Calculated properties

α-cristobalite SiO2(101) with 4.9 single silanols per nm², band of the symmetric Si-C stretch of CH3 bonded to Si (mixed with the symmetric Si-O stretch of O bonded to two Si; one mode per cell) at the reacting site before the step O-SiMe3* + AlCl3 → O-AlCl2* + SiMe3Cl (earlier: SiMe3(NMe2) binds at O-H and loses NMe2 as HNMe2), 1.6 nm² cell; PBEsol (remark: such values missed their lab check in r2SCAN+rVV10; less sure, as it couples to atoms that were held); harmonic frequency 586 cm-1